r2SCAN gives the 121Sb Mössbauer spectrum of hexagonal Pd$_6$Sb$_2$As in P$\bar{6}$2m a Sb Mössbauer shift δ (w.r.t. InSb) of 0.60 mm/s, a Mössbauer quadrupole coupling of antimony of -7.16 mm/s, an antimony electric field gradient (V$_{zz}$) of 16.3 ×10²¹ V/m² and a quadrupole asymmetry parameter for antimony of 0.00.
r2SCAN gives the 121Sb Mössbauer spectrum of Pd8SnSb2 in Cm a Sb Mössbauer shift δ (w.r.t. InSb) of 1.83 mm/s, a Mössbauer quadrupole coupling of antimony of 3.52 mm/s, an antimony electric field gradient (V$_{zz}$) of -8.03 ×10²¹ V/m² and a quadrupole asymmetry parameter for antimony of 0.82.
r2SCAN predicts that the 121Sb Mössbauer spectrum of rhombohedral ZnTiSb(PO$_4$)$_3$ in R3c has a Sb Mössbauer shift δ (w.r.t. InSb) of -7.65 mm/s, a Mössbauer quadrupole coupling of antimony of 6.82 mm/s, an antimony electric field gradient (V$_{zz}$) of -15.6 ×10²¹ V/m² and a quadrupole asymmetry parameter for antimony of 0.00.
r2SCAN+rVV10 gives the 121Sb Mössbauer spectrum of CuSnSbTe3 in P21/m a Sb Mössbauer shift δ (w.r.t. InSb) of -5.72 mm/s, a Mössbauer quadrupole coupling of antimony of 1.30 mm/s, an antimony electric field gradient (V$_{zz}$) of -2.96 ×10²¹ V/m² and a quadrupole asymmetry parameter for antimony of 0.18.